When the second transition structure in the reaction where NH3 cleaves the Si–N bond of Si(NH2)3–NH2 (a molecular model of silicon nitride) in water (3 further explicit waters, etchant at 1 mol/L, associative path; at this point: H transfer) is calculated with ωB97M-V/SMD//B3LYP-D4, the Si-N Wiberg bond order (bond to the leaving group) is 0.55, the intrinsic atomic orbital charge on the central Si is 1.68 e and the intrinsic atomic orbital charge on the leaving N is -0.86 e. When the fourth transition state in the aqueous cleavage of the Si-N bond of SiF3-NHSiF3 (a cluster model of silicon nitride) by acid hydrolysis with H3O⁺ (3 further explicit waters, etchant at 1 mol/L, associative path; at this point: Si-N breaks) is calculated with ωB97M-V/SMD//B3LYP-D4, the Si-N Wiberg bond order (bond to the leaving group) is 0.26, the intrinsic atomic orbital charge on the central Si is 2.06 e and the intrinsic atomic orbital charge on the leaving N is -1.00 e. We ran ωB97M-V/SMD//B3LYP-D4 on the second intermediate in the aqueous cleavage of the Si-N bond of Si(NHSiH3)(NH2)2-NHSiH3 (a cluster model of silicon nitride) by water (helped by NH3) (3 further explicit waters, etchant at 1 mol/L, associative path; at this point: adduct) and found that its Si-N Wiberg bond order (bond to the leaving group) is 0.73, its intrinsic atomic orbital charge on the central Si is 1.72 e, its intrinsic atomic orbital charge on the leaving N is -1.18 e and its Si-O Wiberg bond order (new bond) is 0.59.